DFT results

According to LDA, CrMn2GaN (No. 25) has a cell volume per atom of 10.2 Å³ per atom.
At the GFN1-xTB (tight binding) level, SnGeSi4 (Imm2) (-0.75% biaxial strain in the (001) plane) (remark: without LO-TO splitting) shows a highest phonon wavenumber at q = 0 (without LO–TO splitting) of 465 1/cm.
At the PBEsol level, HfZr2TiS8 (No. 121) shows a formation energy of -1.34 eV/atom.
According to PBE, antiperovskite Sc3SnC has a Hill-averaged Poisson ratio of 0.184, a v_L (polycrystal) of 6.673 km s⁻¹, a shear sound speed (polycrystalline) of 4.153 km s⁻¹ and a Θ_D (elastic) of 513.9 K.